HSE06+D3(BJ) gives SSe2 (C2, No. 5) (biaxially strained by +1.2% in the (010) plane) a calculated lowest direct bandgap of 2.175 eV.